First-principles data

Fe6NiSn (space group R-3m) | DFT-r2SCAN | largest atomic moment: 3.02 μB | magnetisation: 1.95 T | size of the spin polarisation at Fermi level: 54 % | lead of parallel spins over the best other order: 165 meV per magnetic atom
Ag2AuCl4 (space group P-1) | r2SCAN+rVV10 (remark: the magnetic order is undecided) | largest atomic moment: 0.44 μB | magnetisation: 0.00 T | lead of parallel spins over the best other order: -0.9 meV per magnetic atom
NaAgF3 (space group Cc) | DFT-HSE06 | largest atomic moment: 0.59 μB | magnetisation: 0.00 T | lead of parallel spins over the best other order: -26 meV per magnetic atom
Cl5Gd3O6Si2 (space group C2/m) | DFT-r2SCAN (remark: the magnetic order is undecided) | largest atomic moment: 6.89 μB | magnetisation: 0.00 T | lead of parallel spins over the best other order: -1 meV per magnetic atom
As2Cs2Ni (space group P4/mmm) | DFT-r2SCAN | largest atomic moment: 0.25 μB | magnetisation: 0.03 T | size of the spin polarisation at Fermi level: 8 % | lead of parallel spins over the best other order: 41 meV per magnetic atom
Ca2CeO5Y (space group Cmcm) | r2SCAN+U (remark: the magnetic order is undecided) | largest atomic moment: 0.93 μB | magnetisation: 0.09 T | lead of parallel spins over the best other order: 0.0 meV per magnetic atom
1T-MnS2 (space group P-3m1) | DFT-r2SCAN (remark: the magnetic order is undecided) | largest atomic moment: 3.02 μB | magnetisation: 0.60 T | lead of parallel spins over the best other order: 0.0 meV per magnetic atom [experimental value: MnS2 (Pa-3): ordered moment = 5 μB (for Mn, 4.2 K)]
Cl6Cs2PbV (space group Fm-3m) | DFT-PBE | largest atomic moment: 2.43 μB | magnetisation: 0.00 T | lead of parallel spins over the best other order: 0.0 meV per magnetic atom
FeMoO4 (space group P2/c) | r2SCAN+U | largest atomic moment: 3.47 μB | magnetisation: 0.00 T | lead of parallel spins over the best other order: -1 meV per magnetic atom
K2AgPdCl6 (space group P4/mnc) | HSEsol | largest atomic moment: 0.49 μB | magnetisation: 0.04 T
Na7Mn2Cl8F3 (space group Cmcm) | r2SCAN+U | largest atomic moment: 4.22 μB | magnetisation: 0.00 T | lead of parallel spins over the best other order: -16 meV per magnetic atom
CaCoLu4O8 (space group Pmc2_1) | r2SCAN+U (remark: the magnetic order is undecided) | largest atomic moment: 2.55 μB | magnetisation: 0.20 T | lead of parallel spins over the best other order: 0.0 meV per magnetic atom
Cl6MnPd (space group R-3) | r2SCAN+U+rVV10 | largest atomic moment: 4.38 μB | magnetisation: 0.00 T | lead of parallel spins over the best other order: -15 meV per magnetic atom
Cl4Cs2Mo (space group P4/mmm) | HSEsol | largest atomic moment: 0.73 μB | magnetisation: 0.00 T
Co3CrI8 (space group C2/c) | r2SCAN+U+rVV10 | largest atomic moment: 3.72 μB | magnetisation: 0.00 T | lead of parallel spins over the best other order: -12 meV per magnetic atom
Fe3Li8N6 (space group P-4m2) | DFT-r2SCAN | largest atomic moment: 3.19 μB | magnetisation: 0.00 T | size of the spin polarisation at Fermi level: 0.0 % | lead of parallel spins over the best other order: -530 meV per magnetic atom